First-principles data

At the r2SCAN+rVV10 level, Ag1 Cs1 S3 Te1 (P2$_{1}$3, no. 198) shows an atomic volume of 32.8 Å³/atom.
According to DFT-r2SCAN, a (211) slab of Mg4 Sn2 Sr1 (P4$_{2}$/mnm, no. 136) has a WF of 3.64 eV.
At the r2SCAN0 level, Ba9 Ca17 Cr1 O27 (Cm, no. 8) shows an enthalpy of formation of -2.91 eV per atom.
According to DFT-r2SCAN, Al1 Pt2 (Pmma, no. 51) has a volumetric mass density of 15.80 g/cm^3, an energy above the lowest-energy combination of other phases of -14 meV per atom, an atomisation energy per atom of 5.89 eV per atom and a density of states at the Fermi energy of 0.17 per eV per atom.
At the r2SCAN+U level, Ba16 Ge1 Mn7 O32 (C2/m, no. 12) (remark: the magnetic order is undecided) shows a highest magnetic moment on any atom of 2.63 μ_B, a μ$_{0M}$ of 0.04 T and an energy of the lowest non-ferromagnetic order relative to the ferromagnetic state of -23 meV per magnetic atom.
According to DFT-HSE06, magnesium orthovanadate (Cmce, no. 64) has a calculated bandgap energy of 4.98 eV. In experiments on Mg3V2O8 (Cmce), the optical gap is 3.85 eV (fundamental absorption boundary, optical absorption).
According to r2SCAN+rVV10, C3 Hf4 Sn1 (P6$_{3}$/mmc, no. 194) has a net magnetic moment μ of 0.00 μ_B/atom.
At the r2SCAN+rVV10 level, BaAc5Te8 (I-4) (remark: 66% if the elements aren't told apart) shows a fraction of the Wulff shape covered by the predominant {hkl} family of 30 %.